{"formula": "La8GeSb5", "sg": "I-4, #82", "xc": "r2SCAN+rVV10", "crystal density [g/cm³]": 6.64, "formation energy ΔEcp relative to the most competing phases [meV/atom]": 4, "cohesive energy of the solid [eV/atom]": 4.96, "electronic density of states at the Fermi level N(EF) [per eV per atom]": 1.10}
{"formula": "Cd2SnSiAs4", "sg": "I-4, #82", "xc": "r2SCAN+rVV10", "crystal density [g/cm³]": 5.41, "formation energy ΔEcp relative to the most competing phases [meV/atom]": 3, "cohesive energy of the solid [eV/atom]": 3.07}
{"formula": "NaMgF3", "sg": "Pnma, #62", "xc": "HSE06", "calculated minimum direct energy gap [eV]": 9.41}
{"formula": "Mg3MoN4", "sg": "Pmn21, #31", "xc": "r²SCAN", "enthalpy of formation [eV/atom]": -1.00}